wurtzite beryllium monoxide, vacancy-assisted diffusion of substitutional N on O sites, path: the lowest for long-range travel within one plane, charge -1 | r2SCAN meta-GGA (remark: a rival form or path lies close; not checked against measurements) | diffusion barrier at -1.5% volume change under isotropic (hydrostatic) strain 5.030 eV | diffusion barrier at +1.5% volume change under isotropic (hydrostatic) strain 4.838 eV | activation energy for migration under -2% biaxial strain in the (001) plane 5.214 eV | activation energy for migration under +2% biaxial strain in the (001) plane 4.660 eV | diffusion barrier for the most favourable orientation under uniaxial [100] loading, strain -1% 4.929 eV | diffusion barrier for the most favourable orientation under uniaxial [100] loading, strain +1% 4.847 eV
zinc-blende boron nitride, interstitial Au (Au_i) diffusion, path: the lowest for long-range travel, charge -1 | r2SCAN meta-GGA (remark: a rival form or path lies close; not checked against measurements) | diffusion barrier at -1.5% volume change under isotropic (hydrostatic) strain 5.624 eV | diffusion barrier at +1.5% volume change under isotropic (hydrostatic) strain 5.420 eV | migration energy at -2% biaxial strain in the (001) plane for the most favorable orientation 6.067 eV | migration energy at +2% biaxial strain in the (001) plane for the most favorable orientation 5.367 eV | diffusion barrier for the most favourable orientation under uniaxial [110] loading, strain -1% 5.659 eV | diffusion barrier for the most favourable orientation under uniaxial [110] loading, strain +1% 5.452 eV